* scission of COOH* into CO<sub>2</sub>* and H* on the (011) face of PtSi terminated by Si (axes b < a < c): rev-vdW-DF2 O–H distance in the transition state, breaking bond 1.28 Å, modulus of the imaginary harmonic frequency of the transition structure on a rigid slab 1420 cm⁻¹, q<sub>ads</sub>(TS), net Bader charge -0.72 e, ZPE correction to the forward barrier -0.17 eV
* amorphous In-Ga-Zn oxide (In:Ga:Zn = 1:3:6), O atom (bonded to 3 Zn; 2.99 Å from the defect) at interstitial H (charge +1; as a hydroxyl; nearest metals Zn at 2.2 Å, Zn at 2.4 Å, Zn at 2.4 Å, Ga at 2.6 Å and Zn at 2.8 Å): r2SCAN (remark: such values missed their lab check; a learned potential made the glass; includes a lasting rearrangement of the glass; the sign means little, as η is near 1) ¹⁷O quadrupole coupling constant (C_Q) -2.88 MHz, quadrupole asymmetry parameter η 0.96
* wurtzite-structure GaN containing 8.33 at.% calcium and 8.33 at.% germanium relative to total cations, stress-free, Ga<sub>40</sub>Ca<sub>4</sub>Ge<sub>4</sub>N<sub>48</sub> SQS supercell, one configuration: r2SCAN+rVV10 (remark: not checked against measurements) k_t² 2.0 %
* nitrogen incorporated in place of oxygen in an amorphous In-Ga-O network (In-to-Ga ratio of 1 to 1), O site originally coordinated by two Ga (1.90, 1.92 Å) and one In (2.24 Å), Fermi level at the CBM, referenced to ½N<sub>2</sub> and ½O<sub>2</sub>: HISS (remark: a learned potential made the glass; not checked against measurements, and a related check on crystals missed; a single hole may be bound too weakly; one site in one model; may include the glass's own relaxation) E^f (q = 0) 4.38 eV
* Ta(HN(CH3)2)(N(CH3)2)2(NH2) adsorbed on N-terminated ε-TaN(10-11): r2SCAN+rVV10//rev-vdW-DF2 (remark: the same calculation in rev-vdW-DF2 missed its lab check) formation energy taking Ta(s), CH<sub>4</sub>(g), NH<sub>3</sub>(g) and H<sub>2</sub>(g) as the reference states 0.96 eV
* InGaZnO<sub>4</sub> (amorphous), O atom (bonded to 2 In and 1 Ga; to 3 In and 1 Ga without the defect; 3.23 Å from the defect) at an O vacancy holding two H (charge +2; as one H on metal and a hydroxyl; the missing O was bonded to 2 Ga and 1 Zn; nearest metals Ga at 1.8 Å, Ga at 1.9 Å, Zn at 2.5 Å, Zn at 3.9 Å and Ga at 3.9 Å): LAK on r2SCAN geometries (remark: such values missed their lab check; a learned potential made the glass) ¹⁷O quadrupole coupling constant (C_Q) 4.19 MHz
* reaction Mo((CH3)3CN)(N(CH3)2)2* → Mo((CH3)3CN)(N(CH3)2)* + N(CH3)2* on Mo(321): harmonic transition-state theory on rev-vdW-DF2 (remark: this method missed its lab check on barriers; a ligand is bound by another atom than usual) log10 of the reverse rate constant in s⁻¹ at 300 °C, per site at unit coverages -1.2
* BuPO3H2 adsorbed on α-cristobalite SiO2(101) with 2.4 OSiMe3 and 2.4 OH per nm², coverage 0.61 per nm², intact: r2SCAN+rVV10 (remark: not checked against measurements; distant slab atoms move, so it may depend on the cell's size; one of several forms of this termination) ΔE<sub>ads</sub> (negative means binding) -1.28 eV
* zinc-blende SiGe, vacancy–H complex (V<sub>Si</sub>–H<sub>i</sub>), ordered phase of the alloy, minimum-energy defect configuration at each q: DD-r2SCAN (remark: not checked against measurements) lowest of the three principal elastic dipole components, charge +1, Fermi level pinned to the VBM (positive = lattice dilation) -5.9 eV, median eigenvalue of P<sub>ij</sub> for q = +1 and E<sub>F</sub> = E<sub>v</sub> (positive = lattice expansion) -5.9 eV, largest principal value of the elastic dipole tensor in charge state +1 with the Fermi level at the VBM (positive for lattice expansion) 7.9 eV
* vacancy-compensated layered hexagonal Al<sub>0.67</sub>Sc<sub>0.33</sub>N (buckling fixed at zero, 18.8 cation% Be, 6.25% of N sites vacant), stress-free, Al<sub>23</sub>Sc<sub>16</sub>Be<sub>9</sub>N<sub>45</sub> SQS supercell, one configuration: LDA (remark: not checked against measurements) a-axis lattice parameter 3.381 Å, unit-cell edge c 4.190 Å
* gas-phase protolysis CuCl + (CH3)3CNH2 → Cu((CH3)3CNH) + HCl: ωB97X-D3(BJ) newly formed Cu–N bond distance in product 1 1.83 Å, MBO of the newly formed Cu–N bond in product 1 0.96, Hirshfeld partial charge on the Cu atom of the first product 0.35 e, r(H–Cl) for the bond formed in the second product 1.28 Å, MBO(H–Cl) for the new bond in the second product 0.99
* unsaturated Si bond (backing atoms Ge, Ge, O) in the vicinity of the boundary between HfO<sub>2</sub>/SiO<sub>2</sub> and Si<sub>0.75</sub>Ge<sub>0.25</sub>(001) constrained to the Si in-plane lattice parameter, 0.4 Å into the Si0.75Ge0.25 from interface 4, the lower (001) face of Si0.75Ge0.25 against SiO2, total charge 0, reaction: Si• + HCl → Si-Cl + H: HSE06 + transition-state theory with a kT/h prefactor (remark: one path at one site in one model; the released atom ends up bonded, not free; not checked against measurements) log10 k<sub>f</sub> (k<sub>f</sub> in s⁻¹, ZPE-corrected) at 125 °C 3.1, log10 k<sub>f</sub> (k<sub>f</sub> in s⁻¹, ZPE-corrected) at 400 °C 7.3